Calculated properties

Compound	System	Theory	Final-state (FS) bond length of the new Si–Cl bond [angstrom]
2×1 reconstruction of Si(100) with one NH2 and one H coadsorbed on each dimer and NH2 at the same end of every dimer in a row	reaction Si-H* + MoOCl4 → Si-Cl* + MoHOCl3, 1.18 nm² periodic slab model	r²SCAN+rVV10	2.12